Simulation summary

crystal; case; theory; remark; result
a-InGaZnO₄ at a low density of 5.24 g/cm³; "O atom (bonded to 3 In and 1 Zn; 3.05 Å from the defect) at interstitial H (charge -1; as a hydroxyl; nearest metals Ga at 2.4 Å, Zn at 2.5 Å, Ga at 2.6 Å, Zn at 2.6 Å and Zn at 3.0 Å)"; r²SCAN; "such values missed their lab check; a learned potential made the glass; metals trap two of the electrons, and in HSE06 such forms are almost never as stable as charge +1; includes a lasting rearrangement of the glass"; "¹⁷O quadrupole coupling constant (C_Q) 1.66 MHz; ηQ 0.18"
Ga₂O₃ with an amorphous structure; "O atom (bonded to 3 Ga; 3.87 Å from the defect) at an O vacancy holding one H (charge -1; as H on metal; the missing O was bonded to 3 Ga; nearest metals Ga at 1.5 Å, Ga at 1.7 Å, Ga at 2.2 Å, Ga at 2.9 Å and Ga at 3.4 Å)"; LAK on r²SCAN geometries; "such values missed their lab check; a learned potential made the glass; metals trap two of the electrons, and in HSE06 such forms are almost never as stable as charge +1; includes a lasting rearrangement of the glass"; ¹⁷O quadrupole coupling constant (C_Q) 4.81 MHz